DFT results

GW (G0W0 from r2SCAN) predicts that CaAs2O6 (space group P-31m, trigonal) has a calculated band gap of 6.7 eV. r2SCAN meta-GGA predicts that Ca11Cu4In9 (space group Cmmm, orthorhombic) has a volume of 25 Å³ per atom.